Calculated properties

According to r2SCAN+rVV10, Ag$_{3}$SbSe$_{4}$ [#121] has a transmittance of daylight through a film 10 nm thick of 64 %, a plasmonic quality −ε1/ε2 at 633 nm of 0.00, a reflectance at 633 nm of 22 %, a contrast of the reflectance between polarisations at 633 nm of 0 points and a redness a* less yellowness b* of 7.0.
At the r2SCAN level, SnCdCa [#189] shows a transmittance of daylight through a film 10 nm thick of 15 %, a plasmonic quality −ε1/ε2 at 300 nm of 0.9162, a reflectance at 300 nm of 62 % and a contrast of the reflectance between polarisations at 300 nm of 9 points.
At the r2SCAN+rVV10 level, Bi$_{2}$SnZn [#122] shows a transmittance of daylight through a film 10 nm thick of 31 %, a plasmonic quality −ε1/ε2 at 633 nm of 0.00, a reflectance at 633 nm of 40 %, a contrast of the reflectance between polarisations at 633 nm of 2 points and a redness a* less yellowness b* of 1.0.
At the r2SCAN level, Fe$_{3}$Ca$_{8}$N$_{8}$ [#12] shows a transmittance of daylight through a film 10 nm thick of 69 %, a plasmonic quality −ε1/ε2 at 633 nm of 0.00, a reflectance at 633 nm of 20 %, a contrast of the reflectance between polarisations at 633 nm of 6 points, a mean ε2 of the transitions between bands from 800 to 2500 nm of 4.5 and a mean absorption of a small sphere in water from 700 to 1350 nm of 5.1 μm² per μm³.
According to r2SCAN+rVV10, CdIn2SnAs4 [I-42m] has a transmittance of daylight through a film 10 nm thick of 33 %, a plasmonic quality −ε1/ε2 at 1550 nm of 0.00, a reflectance at 1550 nm of 33 % and a contrast of the reflectance between polarisations at 1550 nm of 0 points.
According to r2SCAN, HfSe [#187] has a transmittance of daylight through a film 10 nm thick of 26 %, a plasmonic quality −ε1/ε2 at 633 nm of 0.00, a reflectance at 633 nm of 49 %, a contrast of the reflectance between polarisations at 633 nm of 5 points, a mean ε2 of the transitions between bands from 800 to 2500 nm of 16.1 and a mean absorption of a small sphere in water from 700 to 1350 nm of 3.22 μm² per μm³.
According to r2SCAN+rVV10, ordered HgTe$_{0.75}$S$_{0.25}$ [#115] has a transmittance of daylight through a film 10 nm thick of 42 %, a plasmonic quality −ε1/ε2 at 1550 nm of 0.00, a reflectance at 1550 nm of 33 % and a contrast of the reflectance between polarisations at 1550 nm of 0 points.
At the r2SCAN level, B20 CoSi [P213] shows a transmittance of daylight through a film 10 nm thick of 28 %, a plasmonic quality −ε1/ε2 at 633 nm of 0.00, a reflectance at 633 nm of 42 %, a contrast of the reflectance between polarisations at 633 nm of 0 points and a redness a* less yellowness b* of -4.5.
According to r2SCAN+rVV10, CdHgTeS [#160] has a transmittance of daylight through a film 10 nm thick of 54 %, a plasmonic quality −ε1/ε2 at 1550 nm of 0.00, a reflectance at 1550 nm of 25 % and a contrast of the reflectance between polarisations at 1550 nm of 2 points.
At the r2SCAN level, Hg$_{2}$GeSiSb$_{4}$ [#82] shows a transmittance of daylight through a film 10 nm thick of 27 %, a plasmonic quality −ε1/ε2 at 633 nm of 0.00, a reflectance at 633 nm of 41 %, a contrast of the reflectance between polarisations at 633 nm of 5 points and a redness a* less yellowness b* of 0.7.
At the r2SCAN+rVV10 level, Bi$_{2}$SnMg [#122] shows a transmittance of daylight through a film 10 nm thick of 37 %, a plasmonic quality −ε1/ε2 at 1064 nm of 0.00, a reflectance at 1064 nm of 48 % and a contrast of the reflectance between polarisations at 1064 nm of 3 points.
At the r2SCAN level, Ni$_{4}$CaO$_{6}$ [#63] shows a transmittance of daylight through a film 10 nm thick of 53 %, a plasmonic quality −ε1/ε2 at 633 nm of 0.00, a reflectance at 633 nm of 28 %, a contrast of the reflectance between polarisations at 633 nm of 5 points, a mean ε2 of the transitions between bands from 800 to 2500 nm of 9.9 and a mean absorption of a small sphere in water from 700 to 1350 nm of 8.6 μm² per μm³.
At the r2SCAN level, Cr5Ga [Cmmm] shows a transmittance of daylight through a film 10 nm thick of 23 %, a plasmonic quality −ε1/ε2 at 633 nm of 0.00, a reflectance at 633 nm of 50 %, a contrast of the reflectance between polarisations at 633 nm of 5 points, a mean ε2 of the transitions between bands from 800 to 2500 nm of 29.0 and a mean absorption of a small sphere in water from 700 to 1350 nm of 3.2 μm² per μm³.
According to r2SCAN+rVV10, HfTe$_{5}$ [#63] has a transmittance of daylight through a film 10 nm thick of 47 %, a plasmonic quality −ε1/ε2 at 633 nm of 0.00, a reflectance at 633 nm of 48 % and a contrast of the reflectance between polarisations at 633 nm of 33 points.
According to r2SCAN+rVV10, chalcopyrite CdSnAs2 [I-42d] has a transmittance of daylight through a film 10 nm thick of 36 %, a plasmonic quality −ε1/ε2 at 532 nm of 0.00, a reflectance at 532 nm of 36 % and a contrast of the reflectance between polarisations at 532 nm of 2 points.
At the r2SCAN level, rhombohedral Ir3HoGe7 [R-3c] shows a transmittance of daylight through a film 10 nm thick of 18 %, a plasmonic quality −ε1/ε2 at 633 nm of 0.00, a reflectance at 633 nm of 50 % and a contrast of the reflectance between polarisations at 633 nm of 2 points.